According to DFT-PBE, the (110) surface of beta-Ga2O3 in C2/m (6.0 Å film) has an ionization energy of 7.24 eV.